Calculated properties

We ran r2SCAN-D4//ωB97X-D3(BJ) on the gas-phase dissociative electron attachment e⁻ + Nb(NtBu)Br2 → Nb(NtBu)Br + Br⁻ (remark: not checked against measurements) and found that its thermodynamic energy threshold E_thr at 0 K is 1.04 eV.

We ran transition-state theory with Eckart tunneling on ωB97M-V//ωB97X-D3(BJ) on the exchange reaction CrO₂Cl₂(g) + Al(CH₃)₃(g) → CrO₂(CH₃)Cl(g) + Al(CH₃)₂Cl(g) (remark: not checked against measurements) and found that its decadic logarithm of the reaction rate constant in cm³ per molecule per second at 100 °C in the high-pressure limit is -17.4, its decadic logarithm of the reaction rate constant in cm³ per molecule per second at 200 °C in the high-pressure limit is -17.0, its decadic logarithm of the reaction rate constant in cm³ per molecule per second at 300 °C in the high-pressure limit is -16.7 and its decadic logarithm of the reaction rate constant in cm³ per molecule per second at 400 °C in the high-pressure limit is -16.4.

When the reaction MoF2* → MoF* + F* on β-Mo2N(001) is calculated with non-spin-polarized r2SCAN+rVV10//rev-vdW-DF2 in VASP (remark: the same calculation in rev-vdW-DF2 missed its lab check; these minima needn't be the lowest), the ΔE‡_fwd relative to the local minimum adjoining the TS on the reactant side is 0.380 eV and the reverse activation energy relative to the adjacent product-side local minimum is -0.007 eV.

When a Ga atom (bonded to 5 O; 3.98 Å from the defect) at interstitial H (charge -1; as H on metal; nearest metals Zn at 1.8 Å, In at 1.8 Å, Ga at 2.6 Å, Zn at 2.9 Å and Zn at 3.0 Å) in amorphous In-Ga-Zn oxide (In:Ga:Zn = 1:3:2) is calculated with LAK on r2SCAN geometries (remark: such values missed their lab check; a learned potential made the glass; usually not the lowest form at this charge), the ⁷¹Ga quadrupolar coupling constant C_Q is -14.8 MHz.